Calculations on Pt diffusion along the Rh(111)/Ti-terminated TiN(111) coincidence interface (16:13 supercell match, relative rotation 13.9°, with the strain (-0.4% and -0.4%) applied to TiN) with r²SCAN (remark: this method missed its lab check; an idealized interface; metastable, as the host can rebuild around the defect) yield an E_m of the substitutional Pt–Rh vacancy pair along [-101] of 1.86 eV and an E_m of the substitutional Pt–Rh vacancy pair along [1-21] of 1.86 eV.
With HSE06 ΔSCF on r2SCAN+rVV10 geometries, we obtain for a surface O atom (bonded to 3 Al; 1.3 Å below the adsorbate-free surface's top heavy atom) beside intact adsorbed RuCp2 on bare a-Al2O3 surface (coverage = 0.90/nm2) (remark: its lab check passed, but had no case like this; one small patch, and a learned potential made the glass; a bond of the surface opens) an O 1s core ionization energy (relative to the vacuum level of the surface with no adsorbate, calibrated using one experimental peak) of 537.11 eV and an O 1s core-level shift with respect to the substrate line of 0.29 eV.
Calculations on an O atom (neighbours Ga at 1.77 Å (which has 3 O), Ga at 1.83 Å (4 O), Zn at 2.08 Å (5 O); 3.12 Å from the defect) at an O vacancy (charge +2; the missing O was bonded to 1 In, 1 Ga and 1 Zn; nearest metals In at 2.1 Å, Ga at 2.4 Å, Zn at 2.7 Å, Ga at 3.6 Å and Ga at 3.7 Å) in a-InGaZnO4 obtained at a quenching rate of 3 K ps⁻¹ (1 eV smearing, energy calibration from the experimental ZnO peak position) with r2SCAN with half a core hole (remark: not checked against measurements; a learned potential made the glass; includes a lasting rearrangement of the glass) yield an oxygen K-edge photoabsorption cross section at peak 1 of 3 of 1.11 Mb, an O K-edge XANES peak height (absolute cross section, 2nd of 3 peaks) of 0.57 Mb and a photoabsorption cross-section σ at the 3rd of 3 O K-edge peaks of 0.50 Mb.
Calculations on (100) cleavage through a layer of substitutional V on Mo sites in molybdenum (No. 229) (1 V per 4 primitive in-plane unit cells (planar density 2.52 × 10¹⁴ cm⁻²), electrically neutral cell, fracture plane between layers initially 1.58 Å apart) with r²SCAN (remark: r2SCAN probably overstates the clean faces' magnetism) yield a largest magnetic moment on any atom after rigid separation by 0.45 Å of 0.70 μB, a largest magnetic moment on any atom after rigid separation by 0.59 Å of 1.08 μB, a largest magnetic moment on any atom after rigid separation by 0.65 Å of 1.19 μB, a largest magnetic moment on any atom after rigid separation by 0.9 Å of 1.50 μB, a largest magnetic moment on any atom after rigid separation by 1.4 Å of 1.82 μB and a largest magnetic moment on any atom after rigid separation by 2.2 Å of 1.96 μB.
With r²SCAN, we obtain for α-Ga2O3 in space group R-3c with Ce on 1.56% of its Ga sites, N(Ce) = 6.5×10²⁰ cm⁻³ (neutral dopants arranged periodically, fixed undoped r2SCAN cell, without spin-orbit interaction) (remark: not checked against measurements; dopant states pin the Fermi level, so the carrier count is an estimate) a change in VBM energy due to doping, with the host atom cores as reference of -0.018 eV, a Bloch character retained by the valence band edge of 87 %, a proportion of the VBM wavefunction residing on Ce of 0.4 %, an E_v(minority spin) − E_v(majority spin) of 0.001 eV, an energy shift of the bottom of the conduction band on doping, with the cores of the host atoms lined up of 0.065 eV and a spectral weight P_Km(k) of the conduction band edge state of 96 %.
Calculations on the reaction Pb* + 2 F* + 2 CH3OH(g) → Pb vacancy + Pb(OCH3)2(g) + 2 HF(g) at a top Pb atom (originally bonded to 7 F) on β-PbF2(111) (1.35 nm² cell) with rev-vdW-DF2//r2SCAN+rVV10 (remark: r2SCAN+rVV10 missed its lab check on which materials etch; may include a rearrangement of the surface; the vacancy's form may be peculiar to r2SCAN+rVV10) yield an overall reaction energy per atom removed of 4.24 eV.
Calculations on the decomposition of surface-bound CO2 to surface-bound CO and O on Si-terminated Mo3Si(110) bearing a CO precoverage of 3.0 per nm² (slab cell with a surface area of 1.35 nm²) with RPBE//rev-vdW-DF2 (remark: any barrier to entering the layer is left out) yield a transition-state energy relative to the gas-phase reactant of 0.58 eV.
Calculations on Se on C's site next to a vacancy of C in C (Fd-3m) (in the lowest form on its migration path) with DD-r2SCAN (remark: depends on the cell's size; a rival form or path lies close; the same calculation in r2SCAN missed its lab check) yield a minimum principal component of the elastic dipole tensor for q = 0 (positive = expansive) of -20.8 eV, a second-largest principal component of the elastic dipole tensor for charge state 0 (positive if the defect expands the lattice) of 31.7 eV and a maximum eigenvalue of the elastic dipole tensor P_ij for q = 0 (positive = expansive) of 31.7 eV.